Simulation summary

Ni$_{12}$ZnSb$_3$ (P4/mmm, tetragonal) by r²SCAN => 3d-projected local density of states at the Fermi level per eV per nickel atom 0.72, 3d-projected local density of states at the Fermi level per eV per zinc atom 0.005, 5s-projected local density of states at the Fermi level per eV per antimony atom 0.014, 5p-projected local density of states at the Fermi level per eV per antimony atom 0.32
NiPtCrO$_6$ (P$\bar{3}$1c, trigonal) by r2SCAN+U => 3d-projected local density of states at the Fermi level per eV per nickel atom 0.22, 5d-projected local density of states at the Fermi level per eV per platinum atom 0.31, 3d-projected local density of states at the Fermi level per eV per chromium atom 0.62, 2p-projected local density of states at the Fermi level per eV per oxygen atom 0.29
Y3Pd2Au3 (P-62m) by r²SCAN => 4d-projected local density of states at the Fermi level per eV per yttrium atom 1.00, 4d-projected local density of states at the Fermi level per eV per palladium atom 0.12, 5d-projected local density of states at the Fermi level per eV per gold atom 0.071
NiPt$_2$Au (P4mm, tetragonal) by r²SCAN => 3d-projected local density of states at the Fermi level per eV per nickel atom 1.18, 5d-projected local density of states at the Fermi level per eV per platinum atom 0.68, 5d-projected local density of states at the Fermi level per eV per gold atom 0.13
Zr$_5$Al$_3$ (P6$_3$/mcm, hexagonal) by r²SCAN => 4d-projected local density of states at the Fermi level per eV per zirconium atom 1.06, 3p-projected local density of states at the Fermi level per eV per aluminum atom 0.61
Rb$_3$AgPb$_2$F$_9$ (P$\bar{3}$m1, trigonal) by r²SCAN => 4d-projected local density of states at the Fermi level per eV per silver atom 0.78, 6s-projected local density of states at the Fermi level per eV per lead atom 0.25, 6p-projected local density of states at the Fermi level per eV per lead atom 0.017, 2p-projected local density of states at the Fermi level per eV per fluorine atom 0.12
ordered Hf$_{0.25}$Ti$_{0.75}$Si (Pm, monoclinic) by r²SCAN => 5d-projected local density of states at the Fermi level per eV per hafnium atom 0.26, 3d-projected local density of states at the Fermi level per eV per titanium atom 0.44, 3p-projected local density of states at the Fermi level per eV per silicon atom 0.045
IrPdAl4 (C2/m) by r²SCAN => 5d-projected local density of states at the Fermi level per eV per iridium atom 0.29, 4d-projected local density of states at the Fermi level per eV per palladium atom 0.13, 3p-projected local density of states at the Fermi level per eV per aluminum atom 0.13